First-principles data

We ran r²SCAN on V<sub>6</sub>MnIn (space group Pm-3, No. 200) and found that its Im ε<sub>inter</sub> at ħω = 0.5 eV is 98, its Im ε<sub>inter</sub> at ħω = 0.75 eV is 81, its Im ε<sub>inter</sub> at ħω = 1 eV is 62, its Im ε<sub>inter</sub> at ħω = 1.25 eV is 45, its Im ε<sub>inter</sub> at ħω = 1.5 eV is 46 and its Im ε<sub>inter</sub> at ħω = 2 eV is 26. We ran r²SCAN on Co<sub>2</sub>Ni<sub>5</sub>Ir (space group Immm, No. 71) and found that its plasma energy ħω_p is 4.83 eV, its Fermi-surface rms average of v<sub>F</sub> is 2.99 ×10⁵ m/s, its product of resistivity and mean free path is 8.42 ×10⁻¹⁶ Ω m², its minimum plasma energy ħω_p is 3.97 eV, its ħω_p (max) is 6.11 eV and its ρλ product along the best axis is 5.83 ×10⁻¹⁶ Ω m². When Y<sub>4</sub>Ir<sub>3</sub>Ga (space group Pmm2, No. 25) is calculated with r²SCAN, the Ga 4p electron count per atom (filled states) is 2.3 and the occupied Ga 4p band centre relative to E<sub>F</sub> is -2.39 eV. When RhPtB (space group Fdd2) is calculated with r²SCAN, the cell volume per atom is 12.2 Å³ per atom. When C<sub>32</sub>H<sub>32</sub>N<sub>2</sub>O<sub>2</sub> (space group P-1, No. 2) is calculated with r2SCAN+rVV10, the elastic stiffness C45 is 2.9 GPa, the elastic stiffness C46 is -6.7 GPa and the elastic stiffness C56 is -1.5 GPa. When BaPtBi3 (space group Pmn21) is calculated with r2SCAN+rVV10, the mean Bader basin volume V<sub>Bader</sub> of Ba is 27.7 Å3, the mean Bader basin volume V<sub>Bader</sub> of Pt is 26.9 Å3 and the mean Bader basin volume V<sub>Bader</sub> of Bi is 33.1 Å3. We ran r2SCAN + spin-orbit coupling on Na2LiCdBr5 (space group Cmc21) and found that its magnitude of the valence-band spin splitting is 16 meV, its k-linear spin-splitting coefficient of the valence band is 0.19 eV Å and its spin-splitting energy ΔE (CB) is 0.00 meV. We ran r²SCAN on Ni<sub>3</sub>PdAl<sub>4</sub> (space group P4/mmm, No. 123) and found that its energy width ΔE of the hyperbolic window is 0.00 eV and its average imaginary part of the interband relative permittivity (800–2500 nm) is 4.8.